Co₄InGe₆ (I4̄2m)
functional: r²SCAN
D_calc: 7.97 g/cm³
E_compound − E_competing phases: 56 meV atom⁻¹
energy of cohesion: 4.07 eV atom⁻¹
DOS at the Fermi level: 0.46 per eV per atom

ilmenite-type zinc metagermanate(0001)
functional: the study of adsorption in HSE06 (starting from r2SCAN's structures)
energy of adsorption of OH from the Heyd–Scuseria–Ernzerhof (HSE06) functional: 2.35 eV

bismuth scandate (BiScO₃) (R3c)
functional: G0W0 with spin-orbit coupling
calculated bandgap: 4.23 eV

LaPd2Ga (Pnma), (201) surface
functional: PBEsol
WF: 3.60 eV